Simulation summary

## CaMgTe2 (P4/mmm)
vdW-DF3-opt2 results
ΔH_mix relative to CaTe (Fm-3m) and MgTe (Fm-3m): 44.30 meV per atom